formula & space group & case & theory & workfunction [eV] \\
\hline
monoclinic La1 Ni4 Y2 Zn2 (010) surface & C2/m & top layer La1 Ni4 Y2 Zn2, then La1 Ni4 Y2 Zn2 & r2SCAN meta-GGA & 3.42 \\
La2BiN & P4/nmm & (001) surface, ending in La over Bi & r²SCAN+rVV10 & 3.61 \\
Y3Ag2Al7 & R-3m & (10-11) surface, ending in Ag over 2 Al & r2SCAN meta-GGA & 4.31 \\
monoclinic Ca1 O8 V4 (10-1) surface & Cm & top layer a half-occupied layer of Ca, then O & r2SCAN meta-GGA & 3.36 \\
hexagonal P1 Sb3 Zr5 (0001) surface & P6$_3$/mcm & top layer a half-occupied layer of Zr$_2$P, then Zr$_3$Sb$_3$ & r2SCAN meta-GGA & 3.41 \\
Ca2Mn3CuGe4 & P-4m2 & (001) surface, ending in half a plane of Ca over Ge and MnCu & r2SCAN meta-GGA & 2.56 \\
tetragonal Ir1 Si3 U1 (101) surface & I4mm & top layer Si, then Si and Ir & r2SCAN meta-GGA & 4.84 \\
triclinic NaEu(C$_2$O$_4$)(SO$_3$)·3H$_2$O (110) surface & P-1 & top layer O (out of OH$_2$), then H, OS, O, 2 H (out of OH$_2$) and H & r²SCAN+rVV10 & 5.34 \\
orthorhombic Pr1 Pt1 (001) surface & Cmcm & top layer Pr1 Pt1, then Pr1 Pt1 & r2SCAN meta-GGA & 3.22 \\
Sc5SiO5 & C2/m & (110) surface, ending in half a plane of Sc over O & r2SCAN meta-GGA & 2.63 \\
orthorhombic Mo1 N2 Ti1 (010) surface & Pmmn & top layer a half-occupied layer of N, then TiMo & r2SCAN meta-GGA & 5.75 \\
hexagonal Er1 Ge1 Li1 (10-10) surface & P-62m & top layer Er, then Ge & r2SCAN meta-GGA & 2.93 \\
MoRu7 & P-6m2 & (10-10) surface, ending in 2 Ru over 2 Ru and MoRu & r2SCAN meta-GGA & 4.70 \\
hexagonal Au1 Ge2 In3 Yb3 (11-20) surface & P-62m & top layer In, then 2 Yb & r2SCAN meta-GGA & 2.91 \\
Magnéli phase V$_5$O$_9$ (010) surface & P-1 & top layer V, then O & r2SCAN meta-GGA & 3.65 \\
TiV15O24 & P1 & (011) surface, ending in 4 O over 4 V, 4 O, 4 V, 4 O, 4 O and 4 V & r2SCAN meta-GGA & 3.81 \\
tetragonal Bi2 Cu2 O2 Se1 Te1 (102) surface & P4mm & top layer Cu, then O and Se & r2SCAN meta-GGA & 3.95 \\
cubic Ir1 Ni7 (100) surface & Fm-3m & top layer 4 Ni, then Ni$_3$Ir & r2SCAN meta-GGA & 4.91 \\
orthorhombic Cu1 In1 S4 Ti1 (110) surface & Imma & top layer Cu, then InTiS$_4$ & r2SCAN meta-GGA & 5.17 \\
triclinic C$_{12}$H$_{24}$MgO$_2$ (001) surface & P-1 & top layer H, then H$_2$C & r²SCAN+rVV10 & 1.90 \\
rhombohedral Ag4 Ca1 Sb2 (10-11) surface & R-3m & top layer Sb, then Ag & r2SCAN meta-GGA & 4.67 \\
tetragonal In8 La2 Mg1 (001) surface & P4/mmm & top layer Mg, then 2 In & r2SCAN meta-GGA & 3.43 \\
hexagonal Nb3 S4 (21-30) surface & P6$_3$/m & top layer S, then Nb, S, a half-occupied layer of S, S, Nb and Nb & r2SCAN meta-GGA & 5.07 \\
hexagonal Al2 Co1 Sc6 (11-20) surface & P-62m & top layer 2 Sc, then CoAl$_2$ & r2SCAN meta-GGA & 3.30 \\
NdOs2Si2 & I4/mmm & (101) surface, ending in Si over Os & r2SCAN meta-GGA & 4.81 \\
PdGa & P213 & (111) surface, ending in half a plane of Ga over Pd & r2SCAN meta-GGA & 4.39 \\
hexagonal Fe1 Ga2 Sc6 (0001) surface & P-62m & top layer Sc$_3$Ga$_2$, then Sc$_3$Fe & r2SCAN meta-GGA & 3.09 \\
orthorhombic Ir1 Ta1 (001) surface & Pmma & top layer Ir, then 2 Ta & r2SCAN meta-GGA & 4.69 \\
YMgNi4 & F-43m & (311) surface, ending in Mg over 3 Ni & r2SCAN meta-GGA & 3.80 \\
tetragonal Ir3 Ni4 (001) surface & I4/mmm & top layer Ni, then Ir and Ni & r2SCAN meta-GGA & 4.66 \\
hexagonal Hf1 Mn6 Sn6 (10-10) surface & P6/mmm & top layer a half-occupied layer of Sn, then HfMn$_2$Sn$_2$ & r2SCAN meta-GGA & 4.34 \\
C14 SrMg$_2$ (10-11) surface & P6$_3$/mmc & top layer Sr, then Sr and Mg & r2SCAN meta-GGA & 2.67 \\